Relaxed structures from a DFT study of these cases:
- the etch step (*Ge)3GeF + H(g) → (*Ge)2GeHF + *Ge• (H• breaking the Ge-Ge back bond) on Ge(111), with one F on each top Ge atom
- the etch step H(g) → H (on the site's neighbour Ge), with the surface's Ge-Ge parted (the first reaction of H• near the Ge-Ge back bond of (*Ge)3GeF) on Ge(111), with one F on each top Ge atom

They can include metastable forms, forms that only their symmetry keeps from distorting, and reference structures, such as a clean host or a free molecule. Many lattices were held, and may come from another functional. Learned potentials proposed many of the starting structures, and made any amorphous part.

A slab (9 F, 54 Ge and 10 H atoms, net moment 1 μB), relaxed in r2SCAN+rVV10 with the first 27 atoms held:
73
Lattice="11.9997 0 0 -5.9999 10.3921 0 0 0 25" pbc="T T F"
H 0 0 6
H 4 0 6
H 8 0 6
H -2 3.464 6
H 2 3.464 6
H 6 3.464 6
H -4 6.928 6
H 0 6.928 6
H 4 6.928 6
Ge 0 0 7.541
Ge 4 0 7.541
Ge 8 0 7.541
Ge -2 3.464 7.541
Ge 2 3.464 7.541
Ge 6 3.464 7.541
Ge -4 6.928 7.541
Ge 0 6.928 7.541
Ge 4 6.928 7.541
Ge 0 2.309 8.358
Ge 4 2.309 8.358
Ge 8 2.309 8.358
Ge -2 5.773 8.358
Ge 2 5.773 8.358
Ge 6 5.773 8.358
Ge -4 9.237 8.358
Ge 0 9.237 8.358
Ge 4 9.237 8.358
Ge -0.005 2.316 10.794
Ge 3.997 2.284 10.777
Ge 8.001 2.311 10.795
Ge -2.008 5.777 10.798
Ge 2.005 5.76 10.789
Ge 5.992 5.76 10.789
Ge -4.016 9.222 10.812
Ge 0.02 9.221 10.813
Ge 4.004 9.238 10.801
Ge 1.996 1.154 11.605
Ge 6 1.153 11.606
Ge 10.001 1.157 11.621
Ge -0.004 4.626 11.62
Ge 3.999 4.596 11.595
Ge 7.996 4.621 11.627
Ge -1.998 8.086 11.627
Ge 2.033 8.057 11.647
Ge 5.975 8.056 11.65
Ge 2.03 1.239 14.046
Ge 5.969 1.24 14.046
Ge 4.004 4.752 14.024
Ge 9.997 1.168 14.074
Ge -0.005 4.64 14.077
Ge 8.004 4.644 14.084
Ge -1.998 8.121 14.079
Ge 2.007 8.088 14.108
Ge 5.995 8.096 14.111
Ge 4 0.049 14.807
Ge 7.948 0.049 14.771
Ge 0.046 0.055 14.776
Ge -1.999 3.477 14.826
Ge 2.042 3.56 14.802
Ge 5.961 3.559 14.812
Ge -0.008 6.947 14.839
Ge -3.99 6.954 14.842
Ge 3.999 7.622 15.441
F 4.011 6.046 16.249
F 0.058 0.031 16.524
F 4.006 0.037 16.548
F 7.939 0.028 16.519
F 2.024 3.491 16.541
F 5.983 3.481 16.55
F -1.993 3.471 16.567
F -3.987 6.942 16.585
F 0.002 6.937 16.582
H 3.995 8.573 16.641

A slab (9 F, 54 Ge and 10 H atoms, net moment 1 μB), relaxed in r2SCAN+rVV10 with the first 27 atoms held:
73
Lattice="11.9997 0 0 -5.9999 10.3921 0 0 0 25" pbc="T T F"
H 0 0 6
H 4 0 6
H 8 0 6
H -2 3.464 6
H 2 3.464 6
H 6 3.464 6
H -4 6.928 6
H 0 6.928 6
H 4 6.928 6
Ge 0 0 7.541
Ge 4 0 7.541
Ge 8 0 7.541
Ge -2 3.464 7.541
Ge 2 3.464 7.541
Ge 6 3.464 7.541
Ge -4 6.928 7.541
Ge 0 6.928 7.541
Ge 4 6.928 7.541
Ge 0 2.309 8.358
Ge 4 2.309 8.358
Ge 8 2.309 8.358
Ge -2 5.773 8.358
Ge 2 5.773 8.358
Ge 6 5.773 8.358
Ge -4 9.237 8.358
Ge 0 9.237 8.358
Ge 4 9.237 8.358
Ge 0.003 2.311 10.795
Ge 4.01 2.313 10.797
Ge 8.003 2.311 10.794
Ge -2 5.772 10.795
Ge 2.002 5.84 10.796
Ge 6.005 5.772 10.794
Ge -3.998 9.23 10.797
Ge 0.067 9.199 10.797
Ge 3.945 9.206 10.797
Ge 6.003 1.131 11.598
Ge 9.997 1.135 11.595
Ge 2.003 1.155 11.616
Ge 0.018 4.635 11.594
Ge 3.981 4.637 11.597
Ge 7.997 4.621 11.643
Ge -1.979 8.095 11.599
Ge 5.976 8.093 11.598
Ge 2.002 8.083 11.85
Ge 6.032 1.127 14.038
Ge 9.991 1.133 14.035
Ge 0.021 4.648 14.034
Ge 4 4.648 14.035
Ge -1.96 8.077 14.039
Ge 5.977 8.079 14.036
Ge 2.011 1.156 14.071
Ge 8.008 4.617 14.102
Ge -1.973 3.456 14.804
Ge 2.007 3.482 14.783
Ge 5.983 3.452 14.8
Ge -3.997 6.954 14.801
Ge -1.982 10.388 14.787
Ge 5.996 10.389 14.781
Ge 8.012 0.083 15.025
Ge -0.061 6.888 15.02
Ge 4.081 6.887 15.029
Ge 2.011 8.082 15.589
F -1.909 3.417 16.539
F 5.924 3.414 16.535
F 2.013 3.54 16.525
F -3.993 7.023 16.536
F -1.928 10.361 16.53
F 5.949 10.357 16.524
F 8.019 0.836 16.609
F -0.713 6.506 16.603
F 4.748 6.498 16.604
H 2 8.084 17.126

A slab (9 F, 54 Ge and 10 H atoms, net moment 1 μB), relaxed in r2SCAN+rVV10 with the first 27 atoms held:
73
Lattice="11.9997 0 0 -5.9999 10.3921 0 0 0 25" pbc="T T F"
H 0 0 6
H 4 0 6
H 8 0 6
H -2 3.464 6
H 2 3.464 6
H 6 3.464 6
H -4 6.928 6
H 0 6.928 6
H 4 6.928 6
Ge 0 0 7.541
Ge 4 0 7.541
Ge 8 0 7.541
Ge -2 3.464 7.541
Ge 2 3.464 7.541
Ge 6 3.464 7.541
Ge -4 6.928 7.541
Ge 0 6.928 7.541
Ge 4 6.928 7.541
Ge 0 2.309 8.358
Ge 4 2.309 8.358
Ge 8 2.309 8.358
Ge -2 5.773 8.358
Ge 2 5.773 8.358
Ge 6 5.773 8.358
Ge -4 9.237 8.358
Ge 0 9.237 8.358
Ge 4 9.237 8.358
Ge 0.003 2.308 10.797
Ge 3.998 2.329 10.813
Ge 8.01 2.304 10.796
Ge -1.99 5.767 10.796
Ge 2.003 5.781 10.79
Ge 6.012 5.768 10.801
Ge -4.014 9.228 10.813
Ge -0.012 9.246 10.779
Ge 3.997 9.235 10.79
Ge 10.011 1.147 11.625
Ge 2.004 1.153 11.621
Ge 6.005 1.153 11.607
Ge 0.015 4.615 11.623
Ge 8.015 4.61 11.624
Ge -1.992 8.079 11.607
Ge 1.993 8.09 11.589
Ge 4.005 4.651 11.651
Ge 5.977 8.064 11.651
Ge 6.062 1.093 14.05
Ge 2.105 8.027 14.022
Ge 2.038 1.137 14.075
Ge 10.027 1.146 14.081
Ge 0.023 4.602 14.078
Ge 4.022 4.622 14.112
Ge 8.016 4.615 14.078
Ge -1.909 8.065 14.051
Ge 6.011 8.067 14.113
Ge 2.025 3.447 14.832
Ge 6.028 3.397 14.781
Ge -1.982 3.456 14.823
Ge -3.924 6.945 14.781
Ge 0.104 6.912 14.804
Ge 2.065 10.316 14.807
Ge -5.969 10.384 14.834
Ge -1.952 10.369 14.805
Ge 4.605 6.582 15.445
F 3.228 7.376 16.229
F 6.019 3.399 16.53
F -3.933 6.95 16.53
F 0.045 6.929 16.543
F -1.959 10.375 16.546
F 2.018 10.357 16.545
F -1.977 3.458 16.565
F 2.033 3.462 16.575
F -5.973 10.379 16.577
H 5.417 6.111 16.654
